Computed values

WC run on Hf2TiC3 (Immm), (010) surface, 4.5 Å film (remark: doubtful: it includes the strain energy of another functional's geometry) finished: surface energy = 2.1 J/m²
DFT-PBEsol run on CdHg2Te3 (Imm2), (010) surface, 6.9 Å film finished: surface energy = 0.2 J/m²
PBE+D3 run on ordered Ge0.5Si0.5O2 (P2_1, no. 4), (001) surface plane, thickness t = 21.4 Å (remark: doubtful: it includes the strain energy of another functional's geometry) finished: surface energy = 1.5 J/m²
DFT-PBE run on ScAl2P3 (P-6m2), (11-20) surface, 3.6 Å film finished: surface energy = 0.6 J/m²
DFT-PBEsol run on Hg3S2Se (I-4m2, no. 119), (100) surface plane, thickness t = 8.4 Å finished: surface energy = 0.2 J/m²
SevenNet-0+D3(BJ) (machine-learned potential) run on Ba2YNbO6 (Fm-3m, no. 225), (110) surface plane, thickness t = 11.9 Å finished: surface energy = 1.4 J/m²
DFT-r2SCAN run on ordered TiSi0.5Ge1.5 (C2, no. 5), (100) surface plane, thickness t = 6.5 Å (remark: doubtful: it includes the strain energy of another functional's geometry) finished: surface energy = 1.6 J/m²
DFT-PBE run on TaNbN2 (P-6m2), (11-20) surface, 7.4 Å film finished: surface energy = 2.5 J/m²
DFT-PBEsol run on ordered In0.5Al0.5P0.5Sb0.5 (R3m, no. 160), (11-20) surface plane, thickness t = 10.5 Å finished: surface energy = 0.4 J/m²
PET-OMAD-S (machine-learned potential) run on FeB-type TiSi (Pnma, no. 62), (100) surface plane, thickness t = 9.8 Å finished: surface energy = 2.5 J/m²
DFT-PBEsol run on WAlN2 (P3m1, no. 156), (11-20) surface plane, thickness t = 7.4 Å finished: surface energy = 1.5 J/m²
DFT-PBE run on SiGeN2O (P2_1, no. 4), (100) surface plane, thickness t = 9.7 Å finished: surface energy = 1.6 J/m²
SevenNet-0 (machine-learned potential) run on CdO (Fm-3m, no. 225), (001) surface plane, thickness t = 7.1 Å finished: surface energy = 0.5 J/m²; vs measured: CdO (Fm-3m): mean surface energy 0.5 J/m² (rough surface enthalpy from heat of dissolution of powder, heat of solution calorimetry)
DFT-PBEsol run on ordered Rb0.5Na0.5LiO (Pmn2_1, no. 31), (100) surface plane, thickness t = 5.2 Å finished: surface energy = 0.4 J/m²
DFT-PBEsol run on Cs3BrI2 (P4/mmm, no. 123), (110) surface plane, thickness t = 6.3 Å finished: surface energy = 0.1 J/m²
DFT-PBEsol run on TiAs2 (Pnnm), (010) surface, 9.8 Å film finished: surface energy = 1.2 J/m²